Calculated properties

According to PET-OMat-S (machine-learned potential), Al₄Ga₃As₇ [R3m] (R3m ordering, 29% unlike pairs) has an energy relative to the R3m order with 14% unlike pairs of 0.054 meV/atom.